3C polytype of SiC (F-43m) with nitrogen substituting for 3.7% of the silicon at a dopant density of 1.8×10²¹ cm⁻³, periodic array of neutral dopants, at the undoped r2SCAN lattice, site symmetry 3m, no spin-orbit coupling by HSE06 on r²SCAN geometries (remark: not checked against measurements; the valence band edge is ill-defined) => computed mean energy of the majority-spin N p level in the gap (above the valence band edge) 1.02 eV, computed bottom of the majority-spin N p level in the gap (above the valence band edge) 0.86 eV, computed top of the majority-spin N p level in the gap (above the valence band edge) 1.30 eV, filling of the majority-spin N p level in the gap 100 %, share on N of the majority-spin N p level in the gap 35 %
4.5×10²⁰ cm⁻³ N-doped SiC (polytype 3C, F-43m, Si-site dopant fraction 0.926%), periodic array of neutral dopants, at the undoped r2SCAN lattice, site symmetry 3m, no spin-orbit coupling by LAK on r²SCAN geometries (remark: not checked against measurements) => computed mean energy of the majority-spin N p level in the gap (above the valence band edge) 1.11 eV, computed bottom of the majority-spin N p level in the gap (above the valence band edge) 1.06 eV, computed top of the majority-spin N p level in the gap (above the valence band edge) 1.12 eV, filling of the majority-spin N p level in the gap 100 %, share on N of the majority-spin N p level in the gap 36 %
nitrogen-doped diamond (Fd-3m, 1.56% of C sites substituted, 2.8×10²¹ cm⁻³), periodic array of neutral dopants, at the undoped r2SCAN lattice, site symmetry 3m, no spin-orbit coupling by LAK on r²SCAN geometries (remark: not checked against measurements) => computed mean energy of the majority-spin N p level in the gap (above the valence band edge) 2.42 eV, computed bottom of the majority-spin N p level in the gap (above the valence band edge) 2.21 eV, computed top of the majority-spin N p level in the gap (above the valence band edge) 2.56 eV, filling of the majority-spin N p level in the gap 100 %, share on N of the majority-spin N p level in the gap 27 %